At the r2SCAN+U level, CuLiO2 (C2/m) shows a magnetic moment of 0.0 μB per atom. According to r2SCAN+rVV10, Reuss's bound at 300 K, 2H-TaLiSe2 has a bulk modulus (Reuss bound) at room temperature calculated with r²SCAN of 72.6 GPa. At the r2SCAN+rVV10 level, Cu3ZrTeI5 (P31) (temperature: 300) shows a maximum directional lattice thermal conductivity at room temperature from the Boltzmann transport equation with r2SCAN of 0.81 W/m-K, a directionally averaged lattice thermal conductivity κ_l at room temperature for a monoisotopic composition (Peierls–Boltzmann equation, r2SCAN) of 0.53 W/m-K, a r2SCAN BTE 4ph share of heat-carrying phonon scattering at room temperature of 16.1 %, a phonon mean free path at which the normalized cumulative κ_L reaches 0.5 (BTE with r2SCAN, T = 300 K) of 27.5 nm, a r2SCAN phonon thermal conductivity in the a direction at room temperature from Boltzmann transport theory of 0.40 W/m-K and a lattice thermal conductivity along the b axis at room temperature (BTE, r2SCAN) of 0.40 W/m-K. According to hybrid DFT (HSE06), ordered LiTaTe0.5Se1.5 (P3m1) has a calculated minimum vertical gap between the valence and conduction bands of 1.27 eV. According to DFT (r2SCAN), Bi6TeO12 (P-1) has a formation enthalpy of -1.3 eV per atom. At the r2SCAN+rVV10 level, Cs2Si2Te2S3 (P213) shows a density of 3.33 g cm⁻³, an E_compound − E_competing phases of 41 meV/atom and a crystal binding energy relative to isolated atoms of 3.76 eV per atom. According to DFT (r2SCAN), Hf8Tl3PbC4 (R-3m) has a formation enthalpy of -0.7 eV per atom. At the r2SCAN+rVV10 level, Sm12Ni27Sb20 (P-6) shows a K_0 of 112 GPa. According to DFT (r2SCAN), Ga2Ni3Ge (P6/mmm) has a formation enthalpy of -0.3 eV per atom. At the DFT (r2SCAN) level, yttrium tungstate (Y2W3O12) (P-1) shows a shear elastic modulus of 34 GPa and a Young's modulus E of 90 GPa. According to hybrid DFT (HSE06), PtPbSe3 (R-3) has a calculated energy band gap of 0.6 eV. According to hybrid DFT (HSE06), Nb2TaLiNa2O6 (P-6m2) has a calculated energy band gap of 2.2 eV. At the r2SCAN+rVV10 level, a rocksalt gallium telluride(1 0 0) slab (Fm-3m) shows a vacuum work function of 4.7 eV. According to hybrid DFT (HSE06), RuIrSi (Pnma) has a formation enthalpy of -0.6 eV per atom. According to PBE0, W2TaEr2TlO12 (C2/c) (remark: 4f levels left out) has a calculated energy band gap of 6.2 eV. According to DFT (r2SCAN), the (100) surface of Pd4H3 (Cmmm) has an E_surf of 1.1 J m-2. According to DFT (r2SCAN), Ru4BaO8 (I4/m) has a density of 7.39 g cm⁻³, an E_compound − E_competing phases of 40 meV/atom, a crystal binding energy relative to isolated atoms of 5.28 eV per atom and a N(E_F) of 0.33 per eV per atom. At the r2SCAN+rVV10 level, the (01-12) surface of Cs2CaP2O6 (R-3m) shows an ionisation energy of 4.5 eV. At the r2SCAN+rVV10 level, Au2Hg (Immm) shows an ω_p,a of 9.15 eV, a plasma frequency ω_p along b of 9.22 eV, a c-axis plasma frequency of 9.34 eV and a maximum directional plasma frequency ω_p,max of 9.34 eV. At the DFT (r2SCAN) level, Os2ThP2 (Pnma) (temperature: 300) shows a maximum directional lattice thermal conductivity at room temperature from the Boltzmann transport equation with r2SCAN of 12.10 W/m-K, a directionally averaged lattice thermal conductivity κ_l at room temperature for a monoisotopic composition (Peierls–Boltzmann equation, r2SCAN) of 10.01 W/m-K, a r2SCAN BTE 4ph share of heat-carrying phonon scattering at room temperature of 6.8 %, a phonon mean free path at which the normalized cumulative κ_L reaches 0.5 (BTE with r2SCAN, T = 300 K) of 61.7 nm, a r2SCAN phonon thermal conductivity in the a direction at room temperature from Boltzmann transport theory of 9.04 W/m-K and a lattice thermal conductivity along the b axis at room temperature (BTE, r2SCAN) of 12.10 W/m-K. According to DFT (r2SCAN), NbGd3O7 (Ama2) has a density of 7.44 g cm⁻³, an E_compound − E_competing phases of -4 meV/atom and a crystal binding energy relative to isolated atoms of 7.05 eV per atom. At the a learned potential, on a structure that the potential relaxed and DFT didn't level, GaHg2AgSCl3 (P-1) shows a volume after relaxation with a machine-learning interatomic potential instead of DFT of 24.09 Å^3/atom, a MLIP formation energy (MLIP-relaxed structure, no DFT relaxation) of -0.740 eV per atom and a MLIP energy above competing phases (MLIP-relaxed structure, no DFT relaxation) of 35 meV/atom. At the r2SCAN+rVV10 level, CuBiSe2 (Fd-3m) shows a mean atomic volume of 22 Å^3/atom. At the DFT (r2SCAN) level, a Mo4Y2O15(0 1 0) slab (P21/c) shows an E_surf of 0.6 J m-2. According to r2SCAN+D3, NaBaAsS3 (P-3) has a formation enthalpy of -1.3 eV per atom. At the DFT (r2SCAN) level, an In16O17(1 0 3) slab (I-4m2) (remark: may be polar) shows an E_surf of 0.7 J m-2. At the G₀W₀@r2SCAN level, InCd3Mg3 (R3) (start: r²SCAN) shows a hot-electron lifetime at 2 eV (G0W0) of 10.9 fs, an inelastic mean free path (IMFP) of 2 eV electrons from G₀W₀ of 12.2 nm, a τ_h at 2 eV (G₀W₀) of 7.6 fs, a hole IMFP at 2 eV (G0W0) of 7.8 nm and an inelastic mean free path (IMFP) of 5 eV electrons from G₀W₀ of 2.7 nm. According to DFT (r2SCAN), a SnAlCo4Mn2(10-17) slab (R-3m) has an E_surf of 2.1 J m-2. At the DFT (r2SCAN) level, Ag2CdSiS4 (I-42m) shows a conduction-band density of states effective mass of 0.22 mₑ, a valence-band DOS effective mass of 3.00 mₑ, a closest approach in energy of the next band to the lowest conduction band in the vicinity of the CBM of 1.63 eV, an electron effective mass in the lightest direction of 0.21 mₑ, a heaviest principal electron mass of 0.27 mₑ and a magnitude of the exchange splitting of the conduction band edge of 0.00 eV. According to DFT (r2SCAN), Cu3Au3Nb2Te8 (R3m) has a formation enthalpy of -0.3 eV per atom. At the DFT (r2SCAN) level, the (112) surface of BaSrLa2O4 (P4/mmm) shows an E_surf of 0.7 J m-2. According to DFT (r2SCAN), MoPt2O4 (C2/c) has a shear elastic modulus of 65 GPa and a Young's modulus E of 168 GPa.